First-principles data

We ran DD-PBE0 on H interstitial in amorphous In-Mg-O (In:Mg = 5:1) (mean over sites, Fermi level at the conduction band minimum, against ½H<sub>2</sub>) (remark: a learned potential made the glass; not checked against measurements) and found that its formation energy of the defect in the +1 charge state is -0.77 eV and its E<sub>f</sub> (q = -1, hydride only at q = -1) is 1.22 eV. When Hf(NH<sub>2</sub>)F<sub>4</sub> adsorbed on the Hf/N-terminated HfN(100) surface is calculated with r²SCAN+rVV10//rev-vdW-DF2 (remark: the same calculation in rev-vdW-DF2 missed its lab check), the formation energy (reference phases: Hf(s), HF(g), NH<sub>3</sub>(g), H<sub>2</sub>(g)) is -12.99 eV. We ran r²SCAN+rVV10//rev-vdW-DF2 on CH<sub>3</sub>CCHC adsorbate on Al/Cu-terminated θ-phase CuAl<sub>2</sub>(101) (remark: the same calculation in rev-vdW-DF2 missed its lab check) and found that its E<sub>form</sub> using CH<sub>4</sub> gas and H<sub>2</sub> gas as references is 5.09 eV. When Hf(cyclo[CCHCHCHCH])(CH3)2Cp adsorbed on Si-terminated HfSi(210) (axes b < c < a) is calculated with r²SCAN+rVV10//rev-vdW-DF2 (remark: the same calculation in rev-vdW-DF2 missed its lab check; an adsorbate's ring lies on the surface, and has nearly left its metal), the reaction energy of formation from solid hafnium, gaseous CH<sub>4</sub> and gaseous H<sub>2</sub> is 10.60 eV. We ran HSE06 on Ga vacancy (V_Ga) near the heterojunction of pseudomorphic Al<sub>0.25</sub>Ga<sub>0.75</sub>N with GaN(0001) (1.0 Å into the Al0.25Ga0.75N from interface 2, the N face, (000-1), of GaN against Al0.25Ga0.75N, at a site bonded to 4 N, Fermi level at the VBM of GaN, against α-Ga) (remark: one site in one model; the defect moves or rebonds away from this site; not converged with the cell's size; a hybrid's energy for a metal is a doubtful reference; not checked against measurements) and found that its formation energy, charge state +3 is 5.59 eV. We ran HISS on an N vacancy near the interface of Al<sub>0.5</sub>Ga<sub>0.5</sub>N strained in-plane to the GaN(0001) lattice (1.5 Å into the Al0.5Ga0.5N from interface 2, the N face, (000-1), of GaN against Al0.5Ga0.5N, at a site bonded to 2 Al + 2 Ga, Fermi level at the VBM of GaN, against N2 molecules) (remark: one site in one model; not checked against measurements) and found that its formation energy, charge state +3 is 0.21 eV, its formation energy, charge state +2 is 1.08 eV, its formation energy, charge state +1 is 1.89 eV, its formation energy, charge state 0 is 5.56 eV and its formation energy, charge state -1 is 9.50 eV. When Ti(N(CH3)2)Cl2 adsorbed on Si-terminated C49-TiSi2(021) (axes a < c < b) is calculated with r²SCAN+rVV10//rev-vdW-DF2 (remark: the same calculation in rev-vdW-DF2 missed its lab check), the E<sub>f</sub> [Ti(s)/CH<sub>4</sub>(g)/NH<sub>3</sub>(g)/HCl(g)/H<sub>2</sub>(g) references] is -2.76 eV. When self-trapped holes (a peroxide at charge +2) in amorphous In-Ga oxide (In:Ga = 1:5) (on atoms within a few Å of an O site at the top of the valence band, originally bonded to Ga at 1.77 Å, Ga at 1.78 Å, Fermi level at the conduction band minimum, against the perfect film) is calculated with r2SCAN (remark: a learned potential made the glass; not checked against measurements, and a related check on crystals missed; a single hole may be bound too weakly; one site in one model), the formation energy of the defect in the +1 charge state is 1.87 eV. We ran HSE06+D3(BJ) on a near-interface hydrogen interstitial in a-SiO<sub>2</sub>/ML-MoS<sub>2</sub> (0.4 Å into the monolayer MoS2 from interface 2, bonded to 1 O at charge +1, bonded to 1 S at charge -1, Fermi level at the VBM of monolayer MoS2, against H2 molecules) (remark: one site in one model; not checked against measurements) and found that its formation energy, charge state 0 is 1.45 eV and its formation energy, charge state -1 is 3.26 eV. When V_In near the Al<sub>2</sub>O<sub>3</sub>/In-terminated InP(001) interface (6.5 Å into the InP from interface 1, the upper cation-terminated (001) face of InP against Al2O3, at a site bonded to 4 P, Fermi level at the VBM of InP, against tetragonal In) is calculated with r2SCAN (remark: one site in one model; the defect moves or rebonds away from this site; not checked against measurements), the formation energy, charge state 0 is 3.58 eV and the formation energy, charge state -1 is 4.67 eV. We ran rev-vdW-DF2 on CH<sub>3</sub>C(CH<sub>2</sub>)NC(CH<sub>2</sub>)NCH(CH<sub>2</sub>)CH<sub>2</sub> on a NiSi(010) surface terminated by both Ni and Si atoms (indexed with b < a < c) (remark: this method missed its lab check) and found that its reaction energy to form it from the gases CH<sub>4</sub>, NH<sub>3</sub> and H<sub>2</sub> is 5.93 eV. When an H interstitial in amorphous In-Ga-Sn-Zn-O with atomic ratio In:Ga:Sn:Zn = 2:1:1:2 (mean over sites, Fermi level at the conduction band minimum, against ½H<sub>2</sub>) is calculated with HISS (remark: a learned potential made the glass; not checked against measurements; some of its traps are shallow in r2SCAN, and may ionise in a larger cell), the formation energy of the defect in the -1 charge state is 0.49 eV. When CH<sub>3</sub>O* on Ru(0001) at an acac precoverage of 2.5 nm⁻² (1.59 nm² cell, acac: acetylacetonate) is calculated with r²SCAN+rVV10//rev-vdW-DF2 (remark: the same calculation in rev-vdW-DF2 missed its lab check on clean surfaces), the reaction energy to form it from the gases CH<sub>4</sub>, H<sub>2</sub>O and H<sub>2</sub> is 0.51 eV. When Al(CH3CH(CH2)CH3)(CH3) adsorbed on Al-terminated D023-ZrAl3(110) is calculated with RPBE//rev-vdW-DF2 (remark: the same calculation in rev-vdW-DF2 missed its lab check; some starts fell apart, so it may be short-lived), the reaction energy of formation from solid aluminum, gaseous CH<sub>4</sub> and gaseous H<sub>2</sub> is 3.73 eV. We ran HSE06 on a Si-site vacancy close to the interface of a HfO<sub>2</sub>/SiO<sub>2</sub> bilayer on Si(001) (depth 7.2 Å into Si measured from interface 1, the upper Si(001) face facing SiO<sub>2</sub>, site bonded to 4 Si, Fermi energy at the Si VBM, μ_Si referenced to Si) (remark: one site in one model; a nearby site is lower; a lower state of another sort isn't counted; not checked against measurements) and found that its formation energy, charge state +2 is 4.09 eV, its formation energy, charge state +1 is 3.97 eV and its formation energy, charge state 0 is 4.20 eV. When interstitial hydrogen near the interfaces of SiO<sub>2</sub> with the two polar faces of GaN (1.6 Å into the amorphous SiO2 from interface 1, the Ga face, (0001), of GaN against SiO2, bonded to 1 O at charge +1, bonded to 1 Ga at charge -1, Fermi level at the VBM of GaN, against H2 molecules) is calculated with HSE06 (remark: one site in one model; not checked against measurements), the formation energy, charge state +1 is -2.53 eV and the formation energy, charge state -1 is 2.43 eV.